First-principles data

compound	space group	case	method	remark	result
monoclinic Ti6C5O	No. 12	(010)-oriented surface, slab thickness = 13.6 Å	PBEsol	-	work function Φ 4.04 eV
Li2CdSiTe4	I-42m	-	PET-OMAD-S (machine-learned potential)	-	G_VRH 10.83 GPa; modulus of elasticity (Hill average) 28.95 GPa; elastic stiffness coefficient c11 43.16 GPa; elastic stiffness coefficient c12 28.14 GPa; elastic stiffness coefficient c13 21.61 GPa; elastic stiffness coefficient c33 38.62 GPa
tetragonal V3B2	No. 127	(101)-oriented surface, slab thickness = 9.2 Å	r2SCAN	-	near-Fermi-level density of states (DOS, window half-width ≈ 0.2 eV) 0.536 states/eV per atom
monoclinic MgNiP2O7	No. 5	S atom occupying an O lattice site (site 1 of 4), substitution level 1/21	HSE06	-	theoretical largest energy gap near the Fermi level 5.003 eV; theoretical occupied-unoccupied gap 5.003 eV; M_tot per cell 6 μ_B; maximum local spin moment 1.775 μ_B
α-Sr2VO4	No. 139	Ca atom occupying a Sr lattice site, substitution level 1/10	r2SCAN	-	energy of substitution 0.04 eV
orthorhombic RuCo5Al6	No. 65	(010)-oriented surface, slab thickness = 6.0 Å	r2SCAN	-	near-Fermi-level density of states (DOS, window half-width ≈ 0.2 eV) 0.750 states/eV per atom
cubic Cs2KRhCl6	No. 225	-	MACE-MPA-0 (machine-learned potential)	-	G_VRH 8.44 GPa; modulus of elasticity (Hill average) 21.42 GPa; elastic stiffness coefficient c11 33.32 GPa; elastic stiffness coefficient c12 6.47 GPa; elastic stiffness coefficient c44 6.13 GPa; Poisson's ratio (Voigt–Reuss–Hill average) 0.269
Hf2CuGa2	P4/mbm	(100) surface, 9.5 Å film	BEEF-vdW	doubtful	near-Fermi-level density of states (DOS, window half-width ≈ 0.2 eV) 0.647 states/eV per atom
IrPd2Sn4	-	slab cut parallel to the (10-11) plane, about 11 Å thick, orientation given in the ordered crystal's axes, with gallium in place of the outermost tin	LDA	-	work function Φ 4.58 eV
cubic HfCrRuAl	No. 216	neutral Hf-on-Ru antisite, 32-atom simulation cell	r2SCAN	doubtful: the moment doesn't fit the electron count, so bands are partly filled on this k-mesh	M_tot per cell 20.67 μ_B; maximum local spin moment 3.154 μ_B
orthorhombic MoSSe	No. 59	atomically thin sheet, 4-layer slab	r2SCAN+D3(BJ)	-	EA 4.29 eV
hexagonal Zr6RuInSi	No. 174	-	r2SCAN	-	mean atomic volume 20.9 Å³ per atom
triclinic ordered Mg0.75Zn0.25Ga	No. 2	neutral Ga-on-Zn antisite, 32-atom simulation cell	PBEsol	-	near-Fermi-level density of states (DOS, window half-width ≈ 0.4 eV) 0.369 states/eV per atom
SrAs3	C2/m	P substituting for As (3-fold site), 1 in 48	PBEsol	-	near-Fermi-level density of states (DOS, window half-width ≈ 0.4 eV) 0.158 states/eV per atom
orthorhombic TiMoPt2Al4	No. 25	-	HSE06	-	near-Fermi-level density of states (DOS, window half-width ≈ 0.4 eV) 0.458 states/eV per atom
Ga8P7As	Fmm2	neutral As-on-Ga antisite (site 4 of 4), 32-atom cell	HSE06	-	theoretical largest energy gap near the Fermi level 0.632 eV; theoretical occupied-unoccupied gap 0.632 eV
trigonal La3Pd2CuIn3	No. 157	neutral Cu-on-In antisite, 27-atom simulation cell	PBEsol	-	near-Fermi-level density of states (DOS, window half-width ≈ 0.4 eV) 0.618 states/eV per atom
triclinic Os4Sb4TeS3	No. 1	-	HSE06	-	ΔE_mix vs. P21/c OsSbTe and P21/c OsSbS 52.31 meV per atom
Bi5SbS3Te6	-	Se atom occupying a Te lattice site (site 2 of 6) in a sheet, substitution level 1/12	HSE12s	doubtful	valence band maximum below the vacuum level 5.53 eV
cubic ScCo	No. 221	(110)-oriented surface, slab thickness = 8.7 Å	PBEsol	doubtful	magnetization M 0.10 μB/atom
tetragonal Pt4Ni3Sn	No. 139	-	AM05	doubtful: it includes the strain energy of another functional's geometry	E_f -0.17 eV atom⁻¹
monoclinic Ga2AlAsSe3	No. 8	Hg atom occupying an Al lattice site, substitution level 1/6	TM	doubtful: it includes the strain energy of another functional's geometry	energy of substitution 1.86 eV
rhombohedral Li4ZnN2	No. 166	-	rSCAN	doubtful: it includes the strain energy of another functional's geometry	E_f -0.51 eV atom⁻¹
tetragonal Ni4AgAl5	No. 123	(110)-oriented surface, slab thickness = 6.1 Å	HSE03	-	work function Φ 4.75 eV